{"formula": "W3In", "sg": "Fm-3m, No. 225", "xc": "DFT-r2SCAN", "near-Fermi-level density of states (DOS, window half-width ≈ 0.2 eV) [states/eV per atom]": 0.664, "Fermi-surface average of v_F [10⁵ m/s]": 4.304, "modulus of rigidity (Hill average) [GPa]": 57.83, "Hill Young's modulus E_H [GPa]": 161.4, "elastic stiffness constant C11 [GPa]": 271.2, "elastic stiffness constant C12 [GPa]": 249.8}
{"formula": "SiO2", "sg": "P6522", "case": "+0.75% uniaxial strain along [0001]", "measured": "unstrained SiO2 (amorphous, fused silica): band gap 9.0 eV (298 K)", "xc": "DFT-PBE", "calculated bandgap energy [eV]": 5.60}
{"formula": "ZnSnO3", "sg": "C2/m", "xc": "DFT-PBE", "remark": "without LO-TO splitting", "highest Γ-point phonon frequency [cm⁻¹]": 641}
{"formula": "AlCu2Ni2", "sg": "I4/mmm, No. 139", "xc": "SevenNet-l3i5 (machine-learned potential)", "remark": "doubtful: it relaxed to a cell whose proportions differ from the given one's by over 8%", "min. optical phonon freq. at Γ (imag. as negative) [cm⁻¹]": 139.1}